Calculated properties

We ran r2SCAN + spin-orbit coupling on electrons in the conduction band of indium orthotantalate (C2/m) and found that its Seebeck coefficient at 900 K (doping 1e+18 per cm³) is -611 μV/K, its Seebeck coefficient at 900 K (doping 1e+19 per cm³) is -414 μV/K, its Seebeck coefficient at 900 K (doping 1e+20 per cm³) is -226 μV/K and its Seebeck coefficient at 900 K (doping 1e+21 per cm³) is -97 μV/K.

When KAuS (Cmcm) (at 300 K) is calculated with r2SCAN+rVV10, the frequency below which heat is carried (50%) is 32 cm-1 and the frequency below which heat is carried (90%) is 105 cm-1.